Computed values

When NiFeSb2O8 in Cmmm, no. 65 is calculated with HSE06, the largest single-site spin moment (m_max) is 2.031 μ_B.
We ran GGA-PBEsol on Hf2NbAl in Cmcm (-2% uniaxial strain along [001]) and found that its average volume per atom is 18.7 Å3/atom.
We ran PET-OMat-S (machine-learned potential) on Y5O7 in C2/m, no. 12 (+1.5% uniaxial strain along [010]) and found that its ΔE vs. the undeformed cell is 1.792 meV per atom and its uniaxial stress (tension positive) is 2.753 GPa.
We ran GGA-PBEsol on A15 V3Pd in Pm-3n, no. 223 (+3.6% shear strain between [110] and [001]) and found that its density of states N(E) averaged over approximately E_F ± 0.2 eV is 1.581 states/eV per atom, its ΔE vs. the undeformed cell is 3.448 meV per atom and its shear stress component is 2.389 GPa.
We ran PET-OMat-S+D3(BJ) (machine-learned potential) on Cs2TeCl2Br4 in I4/mmm, no. 139 and found that its G_VRH is 7.04 GPa, its Young's modulus (Voigt–Reuss–Hill average) is 17.73 GPa, its elastic constant C11 is 23.68 GPa, its elastic constant C12 is 5.62 GPa, its elastic constant C13 is 8.13 GPa and its elastic constant C33 is 19.53 GPa.
We ran r²SCAN on KAgZn2F6 in P4/mmm, no. 123 (remark: doubtful) and found that its hole effective mass (harmonic mean over directions) is 1.216 mₑ.
We ran SevenNet-0 (machine-learned potential) on TiCo2 in Cmmm, no. 65 and found that its formation energy is -0.33 eV atom⁻¹.
When InGaAl5N7 in R3m is calculated with r²SCAN, the average volume per atom is 11.2 Å3/atom.
We ran LDA on tetrafluorosilane in C2/c, no. 15 and found that its electron band mass is 1.25 mₑ.
We ran HSE06 on RbKLiP in P21/m, no. 11 and found that its formation energy is -0.40 eV atom⁻¹.
When CaInF6 in Fm-3m, no. 225 (+3% biaxial strain in the (001) plane) is calculated with LDA+SOC (remark: doubtful: the average over energy may be far from the value at the Fermi level itself, and can even change the other way), the density of states N(E) averaged over approximately E_F ± 0.2 eV is 1.722 states/eV per atom.
When Cs2AgSiBr5Cl in I4mm is calculated with GGA-PBEsol, the B_0 is 30 GPa.
We ran r²SCAN on BaCa5O6 in C2/m, no. 12 (+1.5% biaxial strain in the (001) plane) and found that its ΔE vs. the undeformed cell is 4.072 meV per atom and its mean in-plane stress (negative in compression) is 3.055 GPa.
We ran GGA-PBEsol on In2ScPd3 in P4/mmm, no. 123 and found that its elastic constant C33 is 170.7 GPa, its elastic constant C44 is 56.21 GPa, its ν_VRH is 0.357, its isotropic aggregate V_P is 4.444 km s⁻¹, its transverse sound velocity v_t of the polycrystalline aggregate is 2.097 km s⁻¹ and its Debye temperature from elastic wave velocities is 271.9 K.
We ran r²SCAN on Hg2Zn3Se4Te in Imm2, no. 44 and found that its formation energy is -0.54 eV atom⁻¹.
When LuAgCuAl in F-43m, no. 216 is calculated with PET-OMat-S (machine-learned potential), the B_0 is 93 GPa.
We ran rVV10 on C10F8N2 in P21/c, no. 14 (remark: without LO-TO splitting) and found that its ω_max(Γ) is 2087 cm-1.
When WRu4NiAl2 in R-3m, no. 166 (+2.4% biaxial strain in the (10-10) plane) is calculated with PBEsol+DMFT, the maximum long-time d-shell magnetic moment in the paramagnetic phase is 0.252 μ_B, the instantaneous d-shell moment (maximum over sites) is 1.477 μ_B and the ratio of the quasiparticle effective mass to the band mass is 1.370.
When InPd6Te in P4/mmm, no. 123 is calculated with HSE06, the formation energy is -0.52 eV atom⁻¹.
We ran MACE-MPA-0 (machine-learned potential) on TiV2W in Immm, no. 71 and found that its average volume per atom is 14.9 Å3/atom.
When KNaBeGeF6 in R3, no. 146 is calculated with GGA-PBEsol, the electron band mass is 1.67 mₑ.
We ran GGA-PBEsol on SrCuSeF in P4/nmm and found that its electron band mass is 0.24 mₑ.
We ran PET-OMat-S (machine-learned potential) on Cd3HgS4 in Pmm2, no. 25 and found that its formation energy is -0.51 eV atom⁻¹.
When Ta2Mo5 in R-3m, no. 166 (-1% biaxial strain in the (10-10) plane) is calculated with r²SCAN, the computed VBM–CBM gap is 0.00 eV.